{"formula": "low-density a-InGaZnO4 model with ρ = 5.53 g·cm⁻³", "case": "H atom (neighbours Zn at 1.69 Å (which has 2 O), Zn at 1.71 Å (3 O); nearest O at 2.82 and 3.01 Å) at an O vacancy holding two H (charge 0; as two H on metals; the missing O was bonded to 1 Ga and 2 Zn; nearest metals Zn at 1.7 Å, Ga at 2.2 Å, Zn at 2.6 Å, Zn at 3.3 Å and Ga at 3.7 Å)", "xc": "r2SCAN", "remark": "such values missed their lab check, which had only other elements; a learned potential made the glass; includes a lasting rearrangement of the glass", "C_Q(²H) [MHz]": 0.054, "EFG asymmetry parameter η": 0.49}